First-principles data

BH$_3$ on the (321) surface of molybdenum precovered with 16.2 boron atoms per nm², cell cross-section 1.11 nm^2 by r²SCAN+rVV10//rev-vdW-DF2 (remark: the same calculation in rev-vdW-DF2 missed its lab check on clean surfaces; the search may have missed a lower arrangement of the layer) → adsorption energy (negative values indicate binding) -2.85 eV, change in adsorbate binding energy from the clean surface (positive = weakened, negative = strengthened) 0.27 eV
acetic acid adsorbed on hydroxylated monoclinic ZrO2(-111), with 2.3 terminal OH, 2.3 bridging OH and 2.3 H2O per nm², coverage 0.75 per nm², intact by RPBE-D3//r²SCAN+rVV10 (remark: not checked against measurements; at best metastable, as a reacted form is lower in r2SCAN+rVV10) → E$_{ads}$ (negative for stable adsorption) -1.11 eV
adsorption structure of CO$_2$ on bare, non-hydroxylated β-Si$_3$N$_4$(0001), molecular adsorption, coverage 0.67 nm⁻² by r²SCAN+rVV10 (remark: not checked against measurements; the surface is metastable, as it has a lower form) → E$_{ads}$ (negative for stable adsorption) -3.67 eV
Ti(N(CH3)2)4 adsorbed on Si-terminated C54-TiSi2(111) precovered with 5.5 I per nm², 1.82 nm² cell by optB88-vdW//rev-vdW-DF2 (remark: the same calculation in rev-vdW-DF2 missed its lab check on clean surfaces) → adsorption energy (negative values indicate binding) -0.98 eV
CF$_3$CHO adsorbate on Ir(100) by r²SCAN+rVV10//rev-vdW-DF2 (remark: the same calculation in rev-vdW-DF2 missed its lab check) → adsorption energy (negative values indicate binding) -1.83 eV, formation energy referenced to gas-phase H$_2$O, CH$_4$, HF and H$_2$ 3.34 eV
Al(C$_2$H$_5$)$_3$ adsorbed on Cl-precovered (5.6 nm⁻²) Al-terminated RuAl(100), cell cross-section 1.07 nm^2 by r²SCAN+rVV10//rev-vdW-DF2 (remark: the same calculation in rev-vdW-DF2 missed its lab check on clean surfaces; the search may have missed a lower arrangement of the layer) → adsorption energy (negative values indicate binding) -1.97 eV
MoCl$_5$ on Ge(100)(2×1) with a single OH and a single H on each dimer, the OH groups aligned on one side of the row, molecular adsorption, coverage 0.78 nm⁻² by rev-vdW-DF2//r²SCAN+rVV10 (remark: not checked against measurements; a bond of the surface opens) → E$_{ads}$ (negative for stable adsorption) -1.83 eV
N$_2$O* on Ru(0001) with C5H5 preadsorbed at 1.9 nm⁻², cell cross-section 1.59 nm^2 by rev-vdW-DF2 (remark: this method missed its lab check on clean surfaces) → adsorption energy (negative values indicate binding) -1.50 eV
iPrOH adsorbed on bare Cu(100), coverage 0.99 per nm², intact by r²SCAN+rVV10 (remark: this method missed its lab check) → E$_{ads}$ (negative for stable adsorption) -0.80 eV
NH$_2$ adsorbate on GaN(0001) with H atop three out of four surface Ga atoms, molecular adsorption, coverage 0.95 nm⁻² by RPBE-D3//r²SCAN+rVV10 (remark: not checked against measurements; the slab has an unscreened polarization field; at best metastable, as a reacted form is lower in r2SCAN+rVV10) → E$_{ads}$ (negative for stable adsorption) -1.57 eV
CO adsorbed on bare InAs(110), coverage 0.64 per nm², intact by rev-vdW-DF2//r²SCAN+rVV10 (remark: the same calculation in r2SCAN+rVV10 missed its lab check) → E$_{ads}$ (negative for stable adsorption) -0.27 eV
TiCl4 adsorbed on Al-terminated Al3Ti(110) precovered with 17.1 Al per nm², 1.4 nm² cell by optB88-vdW//rev-vdW-DF2 (remark: the same calculation in rev-vdW-DF2 missed its lab check on clean surfaces; includes a transfer of charge that depends on the cell, and is probably overstated) → adsorption energy (negative values indicate binding) -0.68 eV